Simulation summary

Y2Cr3FeCo2C2 (Fmmm); PBEsol (remark: not the ground state); net magnetic moment μ 0.5 Bohr magnetons per atom
KInTe2 (I4/mcm), (100) surface, 8.6 Å film; PBEsol; E_vac − E_CBM 3.9 eV
La5IrGa2(100) slab (Pbam), 19.8 Å film; PBEsol; DOS within ~0.2 eV of E_F 1.100 states/eV per atom
Pd2Sb (Cc); r2SCAN+SOC; DOS within ~0.4 eV of E_F 0.285 states/eV per atom
In5AlP4Sb2 (Pmm2), neutral P antisite on the In site (P_In) (next to 2 P and 2 Sb), 24-atom cell; MVS; M_tot per cell 0.010 μ_B; largest on-site spin moment 0.001 μ_B
La2RuZn4 (P4/nmm), (100) surface, 7.1 Å film; optPBE-vdW; electron work function 3.8 eV
orthorhombic calcium metastannate(100) slab, 5.7 Å film; HISS+SOC; E_vac − E_CBM 2.9 eV
Ta5Nb4Pt(101) slab (P4/mmm), 9.6 Å film; vdW-DF-cx; DOS within ~0.2 eV of E_F 0.997 states/eV per atom
Lu2O2Se (lutetium oxyselenide) (P63/mmc), neutral vacancy on the Se sublattice (V_Se), 30-atom cell, from the pure elements; SevenNet-0 (machine-learned potential); E_form 3.0 eV
RbK5As2 (P3m1); r2SCAN; electron effective mass m* 0.15 mₑ
GeBiTe3 (P-31m); rMS-RPBEl; harmonic average of the effective mass of holes over crystal directions 0.362 mₑ
Zr4Ti2NbN7 (R-3m), C on the N site (C_N) (site 3 of 4), 14.3% C; r2SCAN+SOC; DOS within ~0.4 eV of E_F 0.360 states/eV per atom